tetragonal Ba₃AlO₅(1 0 1) slab (I4/mcm, No. 140) | DFT-r2SCAN | γ_surf 0.6 J/m^2
trigonal BiTiRuO₆(0001) slab (P312, No. 149) | DFT-r2SCAN | γ_surf 0.6 J/m^2
cubic Sc₂Ir₆B(1 1 1) slab (Fm-3m, No. 225) | DFT-r2SCAN | γ_surf 2.6 J/m^2
tetragonal CaLa₂S₂F₄(1 1 4) slab (I4/mmm, No. 139) | DFT-r2SCAN | γ_surf 0.7 J/m^2